DFT results

Within LDA, PbMg6O8 in Fm-3m is found to have a volume per atom of 10.3 A^3/atom.

Within PET-OMat-S (machine-learned potential), YV4Cu3O12 in Im-3 is found to have a lowest Γ-point phonon frequency excluding acoustic modes (imaginary reported as negative) of 90.42 cm-1.